[r²SCAN] Li5AgIn4Al2Te12 (I-4, no. 82): volume = 32.4 Å³/atom
[r²SCAN+rVV10] Al5Se8 (P-4): formation energy = -0.86 eV/atom